When rhombohedral AlBiO$_{3}$ (R$\bar{3}$) is calculated with HSE06@PBE, the calculated band-gap energy is 4.1 eV. We ran PBE+U on orthorhombic Zr$_{3}$TiSe$_{8}$ (Pmm2) and found that its atomic volume is 24 A^3/atom.